PBE+D3(BJ) gives the (100) surface of CaZn2Ge2 in P4/nmm (6.3 Å film) (remark: doubtful: it includes the strain energy of another functional's geometry) a surface energy σ of 1.1 J/m^2.